When As8Cd3HgMg4Zn4 (#15) is calculated with DFT (r2SCAN), the highest principal lattice thermal conductivity (LTC) at 300 K from an r2SCAN phonon BTE calculation is 0.55 W m⁻¹ K⁻¹.

We ran DFT (r2SCAN) on Ge2O6Si (#136) and found that its total magnetic moment per atom is 0.00 Bohr magnetons per atom.

When ordered BeSe0.5S0.5 (#31) is calculated with r2SCAN+rVV10, the atomic volume is 15.7 Å^3/atom.

When CoMn3N4 (#65) is calculated with DFT (r2SCAN), the heat of formation is -0.38 eV per atom.